Calculated properties

When interstitial B at the (011) twin boundary of C54-TiSi2 (0.88 solute atoms per nm², axes named a < b < c) is calculated with r²SCAN (remark: not checked against measurements), the segregation energy from the same sort of site in bulk TiSi2 (negative if bound) (most stable site) is -0.09 eV.